First-principles data

PBE predicts that monoclinic Na2CuSi2O6 [No. 14] (on the lattice of Na2CuC2O6) has a net magnetic moment of 0.09 μB/atom.
PBE predicts that rhombohedral Cr2PCl [No. 160] has a net magnetic moment of 2.00 μB/atom.
PBEsol gives grattarolaite (Fe3PO7) [No. 160] (-0.75% biaxial strain in the (0001) plane) (remark: not the ground state) a net magnetic moment of 1.36 μB/atom.
r²SCAN predicts that tetragonal FePt2 [No. 139] has a net magnetic moment of 1.28 μB/atom.